DFT results

Formula & Case & Functional & Remark & Result \\
\hline
Q³ α-cristobalite SiO$_{2}$(101) surface (4.9 SiOH nm⁻²) & band of the O-H stretch of weakly hydrogen-bonded OH bonded to Si (the higher in wavenumber of 2 such; 2 modes per cell) at the reacting site before the step O-HfCl3* + N2H4 → O-HfCl2(NHNH2)* + HCl (earlier: HfCl4 binds at O-H and loses Cl as HCl), cell covering 1.6 square nanometres & r2SCAN+rVV10 & not checked against measurements & out-of-plane IR intensity per cell 82 km/mol \\
otherwise H-covered Si(110) & band of the bend of SiH bonded to three Si (mixed with the bend of SiH bonded to Ge and two Si; 2 modes per cell) at the reacting site after the step SiH2Cl2(g) → SiHCl2* + H* (at two bonded surface atoms (bare Ge and bare Ge)), 1.3 nm² cell & DFT (PBEsol) & not checked against measurements; the product may have lower forms; rough, from few k-points & in-plane infrared intensity I$_{x}$ + I$_{y}$ per cell 450 km/mol \\
GaN(0001) with three OH and one H$_{2}$O per four surface Ga atoms (one adsorbate on each) & band of the scissor of OH2 bonded to Ga (the higher in wavenumber of 2 such; one mode per cell), cell covering 1.0 square nanometres & DFT (PBEsol) & not checked against measurements; the slab has an unscreened polarization field & out-of-plane IR intensity per cell 4.8 km/mol \\
Ge(100)-(2×1), with one H on each dimer atom & band of the Ge-H stretch of GeH bonded to three Ge (one mode per cell) at the reacting site before the step Ge-H* + SiMe3(NMe2) → Ge-NMe2* + SiHMe3, 1.3 nm² cell & DFT (PBEsol) & not checked against measurements & out-of-plane IR intensity per cell 22 km/mol \\
β-Si$_{3}$N$_{4}$(0001) with NH$_{2}$ and NH coverages of 6.0 and 6.0 nm⁻² & band of the Si-N stretch of NH bonded to Hf and Si (mixed with the motion of the slab's own bonds; one mode per cell) at the reacting site after the step N-H* + HfCp(NMe2)3 → N-Hf(C5H5)(NMe2)2* + HNMe2, cell covering 1.5 square nanometres & DFT (PBEsol) & not checked against measurements; the product may have lower forms & out-of-plane IR intensity per cell 140 km/mol \\
OH-covered monoclinic HfO$_{2}$($\bar{1}$11) (2.3 terminal OH nm⁻², 2.3 bridging OH nm⁻²) & band of the skeletal bend at W bonded to five F and two O (mixed with the skeletal bend at Hf bonded to F and six O; the 3rd highest in wavenumber of 3 such; one mode per cell) at the reacting site after the step O-H* + WF6 → O-WF5* + HF, cell covering 1.3 square nanometres & r2SCAN+rVV10 & not checked against measurements; the product may have lower forms; less sure, as it couples to atoms that were held & out-of-plane IR intensity per cell 15 km/mol \\
bare Mo(110) surface & band of the in-plane vibration of H bonded to three Mo (mixed with the up-and-down vibration of H bonded to three Mo; 2 modes per cell) at the reacting site after the step NH3 → NH2* + H* (NH3 dissociates at a bond to H), cell covering 1.1 square nanometres & DFT (PBEsol) & not checked against measurements; the product may have lower forms & out-of-plane IR intensity per cell 0.4 km/mol \\
(0001)-oriented 4H-SiC with bilayer surface steps and an adlayer of H & band of the C-H stretch of CH bonded to three Si (one mode per cell) at the reacting site before the step H* + H* → H2(g) (at an atom of a step's edge and the lower terrace's nearest (C-H and Si-H); with very narrow terraces), cell covering 2.6 square nanometres & DFT (PBEsol) & not checked against measurements; rough, from few k-points & in-plane infrared intensity I$_{x}$ + I$_{y}$ per cell 0.0 km/mol \\
OH-terminated α-Al$_{2}$O$_{3}$(0001) with 15.3 bridging OH nm⁻² & band of the rock of SiH2 bonded to Cl and O (mixed with the twist of SiH2 bonded to Cl and O; one mode per cell) at the reacting site after the step O-H* + SiH2Cl2 → O-SiH2Cl* + HCl, cell covering 1.4 square nanometres & rev-vdW-DF2 & not checked against measurements; the product may have lower forms & out-of-plane IR intensity per cell 3.7 km/mol \\